crystal  space group  functional  result
Lu2MgGe2  P4/mbm  r2SCAN  bulk modulus K 84 GPa
YAg3Sc2S6  C2/m  HSE06  computed smallest direct gap 2.81 eV; computed band gap in the presence of spin-orbit coupling 2.66 eV